harmonic transition-state theory on optB88-vdW//rev-vdW-DF2 run on the reaction acac* + HCOOH* → Hacac* + HCOO* on Mo(110), Hacac: acetylacetone (enol), acac: acetylacetonate (remark: the same calculation in rev-vdW-DF2 missed its lab check on barriers) finished: log10 of the forward rate constant in s⁻¹ at 200 °C, per site at unit coverages = 8.1, log10 of the forward rate constant in s⁻¹ at 300 °C, per site at unit coverages = 8.9, log10 of the forward rate constant in s⁻¹ at 400 °C, per site at unit coverages = 9.4, log10 of the reverse rate constant in s⁻¹ at 300 °C, per site at unit coverages = 11.5
transition-state theory on r²SCAN+rVV10 run on hydroxylated m-ZrO2(-111) with 4.5 × 10¹⁴ bridging OH/cm², reaction O-H* + Hf(NMe2)4 → O-Hf(NMe2)3* + HNMe2 (Hf(NMe2)4 = tetrakis(dimethylamido)hafnium) at a full inhibitor layer of bis(dimethylamino)dimethylsilane (bound by SiMe2(NMe2)2 + H* → SiC4H12N* + C2H7N; 2.3 per nm²), surface cell area 1.33 nm², p = 10 Pa (remark: not checked against measurements; from a constrained structure, not a true saddle; the final products' energy is unknown; the reference layer relaxed to a lower form; with estimated vibrations) finished: log10(net TOF / s⁻¹) at 150 °C, without competing reactions = -64.2, log10(net TOF / s⁻¹) at 250 °C, without competing reactions = -53.5, log10(net TOF / s⁻¹) at 350 °C, without competing reactions = -46.2
HSE06 ΔSCF on r²SCAN+rVV10 geometries run on hydroxylated alpha-phase Al2O3 (0001) with 15.3 × 10¹⁴ bridging OH groups per cm², C atom (in C2H6AlO; bonded to 3 H and C) of the adsorbed product of the step O-AlEt2* + H2O → O-AlEt(OH)* + C2H6 (earlier: AlEt3 monomer binds at O-H and loses Et as C2H6), surface concentration Γ = 0.73 nm⁻² (remark: its lab check passed, but had no case like this; the product may have lower forms) finished: C 1s binding energy (referenced to the vacuum level of the adsorbate-free surface, calibrated to one measured line) = 288.94 eV
PBE0-D3(BJ)//ωB97X-D3(BJ) run on dissociative ionization of gaseous ZrFCl2 into ZrFCl + Cl⁺ + 2 e⁻ by electron impact (remark: not checked against measurements) finished: thermochemical threshold at 0 K = 18.26 eV
optB88-vdW//rev-vdW-DF2 run on adsorbed NH on the (111) surface of rhodium, supercell area of 1.01 nm² finished: E_f per adsorbate at 1.0 nm⁻² (average, referenced to NH3(g) and H2(g)) = -0.24 eV, E_f per adsorbate at 4.0 nm⁻² (average, referenced to NH3(g) and H2(g)) = -0.13 eV, E_f per adsorbate at 6.0 nm⁻² (average, referenced to NH3(g) and H2(g)) = -0.04 eV, E_f per adsorbate at 7.9 nm⁻² (average, referenced to NH3(g) and H2(g)) = 0.09 eV, E_f per adsorbate at 9.9 nm⁻² (average, referenced to NH3(g) and H2(g)) = 0.29 eV, E_f per adsorbate at 13.9 nm⁻² (average, referenced to NH3(g) and H2(g)) = 0.72 eV
r²SCAN-D4//ωB97X-D3(BJ) run on the gas-phase dissociative ionization e⁻ + RhF2(OH) → RhF(OH)⁺ + F + 2 e⁻ (remark: not checked against measurements) finished: thermochemical threshold at 0 K = 13.17 eV
RPBE + defect scattering theory run on copper in Fm-3m, cubic, point defect Br(Cu) finished: specific residual resistivity (dilute limit) = 9.32 μΩ cm per at.%
LAK ΔSCF on r²SCAN geometries run on amorphous InGaZnO4, O atom (of a hydroxyl; neighbours Ga at 1.93 Å (which has 4 O), Ga at 1.95 Å (5 O); H at 0.978 Å; 0.98 Å from the defect) at interstitial H (charge +1; as a hydroxyl; nearest metals Ga at 2.4 Å, Ga at 2.5 Å, Zn at 2.7 Å, Ga at 3.0 Å and Ga at 3.1 Å) (remark: a learned potential made the glass; without the cell's charged background, about 0.2 eV higher per unit of positive charge) finished: O 1s binding energy relative to the average for oxygen in the defect-free film = 2.44 eV
rev-vdW-DF2 run on 4H-SiC(0001), with one OH on each top Si atom, ordered monolayer of the silanetriol C18H40O3Si (O-H* + R-Si(OH)3 → O-Si(OH)2R* + H2O, R = octadecyl), 3.49 molecules per nm², 2 per cell (remark: not checked against measurements; on the hexagonally stacked one of this polytype's two terraces; the silanes aren't cross-linked; a proton has passed between the heads, so the equation gives their average form) finished: ΔE_rxn per molecule (vs uncoated surface + gas, negative if favourable) = -1.86 eV, SAM formation energy per area vs the unfunctionalized surface and gas-phase precursor (favorable when negative) = -6.5 eV/nm²
PBEsol run on Al,Ti-codoped m-ZrO2 (P21/c), 12.5% Al and 6.25% Ti per cation site, compensating V_O on 3.12% of O sites, zero pressure, one Zr26Al4Ti2O62 SQS (remark: not checked against measurements) finished: pseudocubic lattice parameter, shortest axis = 5.093 Å, intermediate pseudocubic lattice parameter = 5.138 Å, longest pseudocubic axis = 5.284 Å
r²SCAN+rVV10 run on bare TiN(100), reaction [C5H7O2]* + RuO4 → [C5H7O2]O2RuO2* at a full inhibitor layer of acetylacetone (enol) (bound by Hacac → C5H7O2* + ½ H2; 3.4 per nm²), 1.78 nm² cell finished: shorter of the two C-O distances involved in the reaction at the transition state = 1.44 Å, longer of the two C-O distances involved in the reaction at the transition state = 1.91 Å
LAK on r²SCAN geometries run on amorphous In-Ga-Zn oxide (In:Ga:Zn = 3:2:1), Ga atom (bonded to 6 O; to 5 O without the defect; 3.34 Å from the defect) at interstitial H (charge -1; as a hydroxyl; nearest metals Ga at 2.4 Å, Zn at 2.6 Å, In at 2.7 Å, Ga at 2.8 Å and In at 2.9 Å) (remark: such values missed their lab check; a learned potential made the glass; it may ionize in a larger cell; metals trap two of the electrons, and in HSE06 such forms are almost never as stable as charge +1) finished: C_Q(⁷¹Ga) = -10.1 MHz
TASK run on As dangling bond (backed by one Al, one Ga and one In) with added OH near the interface of Al2O3 on As-terminated In0.5Ga0.5As(001), interface 2: In0.5Ga0.5As(001)/Al2O3, lower In0.5Ga0.5As face, As termination, 0.8 Å into In0.5Ga0.5As (remark: one site in one model; one charge is only metastable; a lower structure may be missing; the passivant also bonds to other atoms; the passivant doesn't stay bonded at the defect; the defect moves or rebonds away from this site; a nearby site is lower; a lower state of another sort isn't counted; the same calculation in HSE06 missed its lab check) finished: E(0/-1) − EV, with EV of In0.5Ga0.5As = -0.15 eV
ωB97M-V//ωB97X-D3(BJ) run on the gas-phase oxidative addition Rh(CH2CHCH2)(CO)2 + H2O → RhH(CH2CHCH2)(OH)(CO)2 (remark: this method missed its lab check on transition metals' reaction enthalpies; a species has a lower, rearranged form) finished: reaction enthalpy ΔHr (298 K) = 100.2 kJ mol⁻¹, Gibbs free energy of reaction at 100 °C and 1 bar = 157.3 kJ mol⁻¹, Gibbs free energy of reaction at 200 °C and 1 bar = 172.3 kJ mol⁻¹, Gibbs free energy of reaction at 300 °C and 1 bar = 187.2 kJ mol⁻¹, Gibbs free energy of reaction at 400 °C and 1 bar = 201.7 kJ mol⁻¹
r²SCAN+rVV10//rev-vdW-DF2 run on CHNH adsorbed on N-terminated ε-TaN(10-11) (remark: the same calculation in rev-vdW-DF2 missed its lab check) finished: formation energy taking CH4(g), NH3(g) and H2(g) as reference states = -0.62 eV
detailed balance with unit sticking on optB88-vdW//rev-vdW-DF2 run on CH2CHCCH* on Ru(10-11) (remark: the same calculation in rev-vdW-DF2 missed its lab check on binding energies) finished: base-10 logarithm of the desorption rate constant in s⁻¹ at 200 °C = -23.4, base-10 logarithm of the desorption rate constant in s⁻¹ at 300 °C = -16.0, base-10 logarithm of the desorption rate constant in s⁻¹ at 400 °C = -10.8
ωB97M-V//ωB97X-D3(BJ) run on gaseous [LiF]2, name: lithium fluoride dimer finished: change in cation energy upon geometry optimization from the neutral structure = -1.64 eV
r²SCAN+rVV10 run on 6-cation-layer unsupported (001) slab of anatase TiO2 (space group I41/amd), both in-plane lattice parameters strained by -2%, bare faces (remark: not checked against measurements) finished: effective coordination number in cation layer 1 from the surface, averaged over both faces = 4.4, effective coordination number in cation layer 2 from the surface, averaged over both faces = 5.9, effective coordination number in cation layer 3 from the surface, averaged over both faces = 5.9
PBEsol on rescaled r²SCAN geometries run on RhAl in Pm-3m, H trapped at a vacancy of Rh, H next to 1 Rh and 4 Al (remark: not checked against measurements) finished: vacancy trapping energy of interstitial hydrogen neglecting zero-point energy (positive when trapping is favorable) = 0.81 eV, energy released when the vacancy captures an interstitial H atom (positive if exothermic, with r²SCAN zero-point correction) = 0.79 eV
r²SCAN+rVV10 run on unsupported (-111) nanosheet comprising 3 cationic layers of m-HfO2 (P21/c), H2O coverage of 4 per 44 Å² on each side (remark: not checked against measurements; some molecules are loosely bound and turn easily; sensitive to the arrangement of H) finished: average M–O_3c bond length at the higher-vacuum-level surface = 2.12 Å, average Bader charge of 3-fold cation-coordinated oxygen at the higher-vacuum-level surface = -1.32 e, average M–O_4c bond length at the higher-vacuum-level surface = 2.18 Å, average Bader charge of 4-fold cation-coordinated oxygen at the higher-vacuum-level surface = -1.35 e, average bond length of OH bonded to 1 cation on the surface with the higher vacuum level = 2.15 Å, mean Bader charge on OH coordinated to 1 cation on the higher-vacuum-level side = -0.69 e
PBEsol run on Cu3 cluster on freestanding monolayer MoS2 with one in 16 top S atoms missing, putative global minimum, unreacted with the surface (remark: the same calculation in r2SCAN+rVV10 missed its lab check; each separated part has a vacancy of its own) finished: cluster binding energy per atom vs. separated adatoms on the surface (positive = bound) = -0.27 eV, energy cost of splitting off one atom as an isolated adatom = -0.08 eV
transition-state theory on HSE06-D3(BJ)//r²SCAN+rVV10 run on Si(001)-(2×1) with spectator H adatoms and a single Ge atom in the closest equivalent top-layer site without a direct bond to the reaction site, reaction Si2H6(g) → SiH3* + SiH3* (dissociative adsorption) at the two atoms of one dimer (bare Si and bare Si), 2.36 nm² supercell (remark: r2SCAN+rVV10 missed its lab check on barriers) finished: base-10 logarithm of the rate constant (s⁻¹) at 800 °C, with the adsorbed state as the initial state = 10.4, base-10 logarithm of the rate constant (s⁻¹) at 1000 °C, with the adsorbed state as the initial state = 10.6
HSE06-D3(BJ)//r²SCAN+rVV10 run on amorphous Si3N4, surface groups: 4.3 NH2/nm² + 4.3 NH/nm², reaction [C2H3O2]* + HfCp(NMe2)3 → NMe2* + [C2H3O2]Hf(C5H5)(NMe2)2 (HfCp(NMe2)3 = (cyclopentadienyl)tris(dimethylamido)hafnium) at a full inhibitor layer of acetic acid (bound by AcOH + NH2* → C2H3O2* + NH3; 4.3 per nm²), less one molecule per cell,, surface cell area 1.16 nm² (remark: not checked against measurements; its edge-sharing tetrahedra may be unusually reactive; one patch of a glass that a learned potential made; the slab has a lower form) finished: ΔEr for forming the adsorbed products from the non-interacting reactants = -0.86 eV
rev-vdW-DF2//r²SCAN+rVV10 run on low-cristobalite SiO2(101) with 4.9 single silanol groups per square nanometre, reaction OH* + EtSH → SEt* + H2O (surface group's replacement), 1.63 nm² supercell (remark: not checked against measurements) finished: Ea from the adsorbed state = 1.54 eV, saddle-point energy relative to the separated reactants = 0.94 eV, reverse barrier from the adsorbed products = 1.07 eV
LAK on r²SCAN geometries run on non-crystalline In–Ga–Zn oxide with [In]:[Ga]:[Zn] = 1:1:2, O atom (bonded to 1 In and 3 Zn; 3.86 Å from the defect) at interstitial H (charge +1; as a hydroxyl; nearest metals Ga at 2.4 Å, Zn at 2.5 Å, Zn at 2.6 Å, Zn at 2.8 Å and Ga at 2.9 Å) (remark: such values missed their lab check; a learned potential made the glass) finished: ¹⁷O quadrupole coupling C_Q (eQV_zz/h) = -0.66 MHz
PBEsol ΔSCF on HSE06 geometries run on relaxed Si0.5Ge0.5(001) capped with SiO2, O atom (bonded to 2 Si at 1.59 to 1.66 Å with an angle of 134°; 3.4 Å from the defect's centre; 1.5 Å into the amorphous SiO2 from the interface) at a Ge dangling bond (backed by two Si and one Ge) (charge -1; 0.3 Å into the Si0.5Ge0.5 from the interface) in a stack (remark: atoms' shifts narrowly missed their lab check; one small model of the interface; the alloy is an ordered stand-in) finished: O 1s BE shift (reference: mean peak position inside the amorphous SiO2, defect absent) = -1.48 eV, O 1s ΔBE (initial-state part, ref. mean BE inside a-SiO2 without the defect) = -0.75 eV, core-hole relaxation contribution to the O 1s chemical shift vs. the defect-free a-SiO2 interior average = -0.73 eV
RPBE//r²SCAN+rVV10 run on initially unpassivated, dimerized diamond (100) in the symmetric (2×1) structure, after adsorbing 23.7 hydrogen atoms per nm², removal of one surface atom as CH3(g), 1.01 nm² supercell (remark: not checked against measurements; a rebuilt layer, which a real surface needn't reach; an upper bound; r2SCAN+rVV10's magnetism here may be an artefact) finished: E_removal (easiest site found, any ligands from the surface) = 3.40 eV
LAK on r²SCAN geometries run on amorphous In-Ga oxide (In:Ga = 2:1), O atom (bonded to 2 In and 1 Ga at 1.84 to 2.16 Å), defect-free, quenched sample 1 (remark: such values missed their lab check; a learned potential made the glass) finished: ¹⁷O quadrupole coupling C_Q (eQV_zz/h) = 4.91 MHz
optB88-vdW//rev-vdW-DF2 run on reaction Mo(N(CH3)2)* + H* → Mo* + HN(CH3)2* on Mo/N-terminated β-Mo2N(001) (remark: the same calculation in rev-vdW-DF2 missed its lab check; the saddle is only one stage's, and another may be higher; DFT didn't follow the whole path) finished: transition-state energy relative to the separately adsorbed reactants = 1.28 eV
HSE06 on r²SCAN geometries run on crystalline Si3Ge (P-4m2) with 7.5×10²⁰ cm⁻³ of Bi impurities at 6.25% Ge-site occupancy, ordered alloy phase, periodic dopants in the neutral charge state, undoped r2SCAN lattice vectors, spin-orbit effects omitted (remark: this method missed its lab check; the sampled k-points may miss some valleys) finished: Fermi level with the valence band maximum set to zero = 1.225 eV, m*_opt (electrons) = 0.423 m_e, Drude plasma frequency = 1.57 eV
harmonic transition-state theory on rev-vdW-DF2 run on the reaction CoCp(CO)* → Co(CO)* + (Cp)* on Al/Co-terminated CoAl(110) (remark: this method missed its lab check on barriers; DFT didn't follow the whole path) finished: log10 of the rate constant of the forward reaction in s⁻¹ at 200 °C = 0.5, log10 of the rate constant of the forward reaction in s⁻¹ at 300 °C = 2.8, log10 of the rate constant of the forward reaction in s⁻¹ at 400 °C = 4.3, log10 of the reverse rate constant in s⁻¹ at 300 °C, per site at unit coverages = 9.7
r²SCAN+rVV10 run on free-standing monolayer h-BN with a four-atom hole (one N and its three neighbours) whose 6 rim atoms are O-substituted, plus one adsorbed Ni atom, at the saddle point for penetration through the sheet finished: distance of the atom from the monolayer mid-plane = 0.00 Å, net atomic charge of Ni from Bader analysis = 0.24 e, Hirshfeld atomic spin moment, Ni = 1.53 μB, total magnetic moment = 2 μB, r_min(Ni–O) = 2.08 Å, energy cost of deforming the sheet = 0.08 eV